Crystal & System & Method & Remark & Result \\
\hline
wurtzite GaN with Zn on 8.33% of the cation sites and Nb on 4.17% of the cation sites & stress-free, one quasi-random Ga42Zn4Nb2N48 cell, single domain & DFT (LDA) & not checked against measurements & elastic constant C$_{11}$ 342 GPa; elastic constant C$_{12}$ 138 GPa; elastic constant C$_{13}$ 107 GPa; elastic constant C$_{33}$ 372 GPa; elastic constant C$_{44}$ 88 GPa \\
wurtzite GaN with Zn on 8.33% of the cation sites and O on 8.33% of the anion sites & stress-free, one quasi-random Ga44Zn4N44O4 cell, single domain & DFT-PBEsol & not checked against measurements & elastic constant C$_{11}$ 326 GPa; elastic constant C$_{12}$ 126 GPa; elastic constant C$_{13}$ 94 GPa; elastic constant C$_{33}$ 362 GPa; elastic constant C$_{44}$ 85 GPa \\
Ba-doped polar orthorhombic Hf$_{0.5}$Zr$_{0.5}$O$_2$ (Pca2₁) with Ba on 3.12% of cation sites and charge-compensating vacancies on 1.56% of O sites & (111) film at +2% biaxial strain, one quasi-random Zr16Hf15BaO63 cell, single domain, axis 1 the long one and 3 along the polarization as counted from fluorite & DFT-r2SCAN & not checked against measurements & elastic constant C$_{11}$ 248 GPa; elastic constant C$_{22}$ 345 GPa; elastic constant C$_{33}$ 350 GPa; elastic constant C$_{23}$ 103 GPa; elastic constant C$_{13}$ 60 GPa; elastic constant C$_{12}$ 83 GPa \\
wurtzite Al$_{0.75}$Sc$_{0.25}$N with 8.33% Mg and 8.33% Hf on the cation sublattice & stress-free, one quasi-random Al28Sc12Hf4Mg4N48 cell, single domain & DFT-PBEsol & not checked against measurements & elastic constant C$_{11}$ 280 GPa; elastic constant C$_{12}$ 145 GPa; elastic constant C$_{13}$ 132 GPa; elastic constant C$_{33}$ 163 GPa; elastic constant C$_{44}$ 95 GPa \\
wz-GaN with a cation-site Lu concentration of 8.33% & (0001) film at +1% biaxial strain, one quasi-random Ga44Lu4N48 cell, single domain & DFT (LDA) & not checked against measurements & elastic constant C$_{11}$ 318 GPa; elastic constant C$_{12}$ 126 GPa; elastic constant C$_{13}$ 107 GPa; elastic constant C$_{33}$ 326 GPa; elastic constant C$_{44}$ 90 GPa \\
wz-Ga$_{0.75}$Sc$_{0.25}$N with a cation-site Al concentration of 50% & stress-free, one quasi-random Al24Sc12Ga12N48 cell, single domain & DFT-HSE06 & not checked against measurements & elastic constant C$_{11}$ 325 GPa; elastic constant C$_{12}$ 146 GPa; elastic constant C$_{13}$ 125 GPa; elastic constant C$_{33}$ 258 GPa; elastic constant C$_{44}$ 98 GPa \\
wurtzite GaN with 12.5% Zn and 12.5% Si on the cation sublattice & stress-free, one quasi-random Ga36Zn6Si6N48 cell, single domain & r2SCAN+rVV10 & not checked against measurements & elastic constant C$_{11}$ 356 GPa; elastic constant C$_{12}$ 135 GPa; elastic constant C$_{13}$ 101 GPa; elastic constant C$_{33}$ 393 GPa; elastic constant C$_{44}$ 94 GPa \\
Yb-doped polar orthorhombic Hf$_{0.5}$Zr$_{0.5}$O$_2$ (Pca2₁) with Yb on 12.5% of cation sites and charge-compensating vacancies on 3.12% of O sites & stress-free, one quasi-random Hf14Zr14Yb4O62 cell, single domain, axis 1 the long one and 3 along the polarization as counted from fluorite & DFT-r2SCAN & not checked against measurements & elastic constant C$_{11}$ 330 GPa; elastic constant C$_{22}$ 383 GPa; elastic constant C$_{33}$ 388 GPa; elastic constant C$_{23}$ 131 GPa; elastic constant C$_{13}$ 109 GPa; elastic constant C$_{12}$ 139 GPa \\